First-principles data

Compound  Symmetry  System  Theory  Remark  Workfunction [eV]
Ni1 Sb1 Sn1  Pmn2₁  (110) surface, film thickness 8.7 Å  r²SCAN+rVV10  -  4.54
C2 Hf1 Ti1  Pmmn  (100) surface, film thickness 9.5 Å  DFT (PBEsol)  -  3.67
HfFeRhAl  -  (110) film, about 9 Å thick, with Tl for the outermost Al  DFT (PBEsol)  -  4.28
Au1 Cu1 Si2 Y1  I4̄m2  (100) surface, film thickness 10.1 Å  HSEsol  -  4.26
Fe3 Ni1 Pt2  C2/m  (100) surface, film thickness 6.4 Å  LDA+SOC  -  5.47
Al2 Au1 Ca1 Pt1  P4/nmm  (100) surface, film thickness 4.3 Å  r2SCAN meta-GGA  -  3.24
Au1 In2 Pd1  -  film, in (110) orientation,, t ≈ 12 Å, outermost In atoms replaced with Cu  r2SCAN meta-GGA  -  4.77
As2 Cs1 Ru2  I4/mmm  (101) surface, film thickness 11.6 Å  r²SCAN+D3(BJ)-ATM  -  3.92
Rh5 Ta4  I4/mmm  (100) surface, film thickness 12.6 Å  HSE06 hybrid DFT  -  4.35
Hf6NiSe2  P-62m  (10-10) surface, 6.3 Å film  DFT (PBEsol)  -  3.84
P3 Ru1  P1̄  (001) surface, film thickness 3.6 Å  DFT (PBEsol)  -  5.11
Au1 Cu1 Si1  F4̄3m  (110) surface, film thickness 4.0 Å  r²SCAN+rVV10+SOC  -  4.68
AgCu4Al2  I4/mmm  (100) surface, 6.0 Å film  vdW-DF2  doubtful: the cells may differ in a second way, such as a distortion that only some of them made, so their differences needn't come from the stated change  4.04
Sb1 Sc2 Te1  P4/mmm  (110) surface, film thickness 14.5 Å  r2SCAN meta-GGA  -  3.54
Mn1 Zr4  I4/m  (110) surface, film thickness 11.0 Å  r2SCAN meta-GGA  -  3.64
Ni1 Ru1 Si1  -  film, in (001) orientation,, ~10 Å thick, indexed on the ordered crystal's axes, outermost Ni replaced by Ir  DFT-LDA  -  5.16
As2 Rh1  P2₁/c  (001) surface, film thickness 11.2 Å  MS2  -  4.82
Ag3 Ca1 Ga3  P2₁/m  (010) surface, film thickness 6.5 Å  HSE06 hybrid DFT  -  3.84
Ga2 Pt2 Sc1 Zn2  R3̄m  (0001) surface, film thickness 6.9 Å  DFT-LDA  -  4.25
Au1 Ca2 Pt1  Amm2  (010) surface, film thickness 5.8 Å  HSE06 hybrid DFT  -  3.05
Ge1 Ni1 V1  Pnma  (110) surface, film thickness 7.7 Å  HSE06 hybrid DFT  -  4.25
Ag3 Al4 Zn4  P1̄  (100) surface, film thickness 9.4 Å  vdW-DF-cx  -  4.14
Au2 In1 La3 Mg3  P6̄2m  (101̄0) surface, film thickness 19.6 Å  r2SCAN meta-GGA  -  2.80
Hf6GaBi2  P-62m  (10-10) surface, 13.1 Å film  r²SCAN+SOC  -  3.80